According to HSE06-D3(BJ)//r2SCAN+rVV10, the etch reaction AgCl(s) + CO(g) → AgCl(CO)(g) of AgCl(s) (space group Fm-3m) (remark: only r2SCAN+rVV10 has a lab check's verdict) has an overall reaction energy, normalised to the number of atoms removed of 1.22 eV.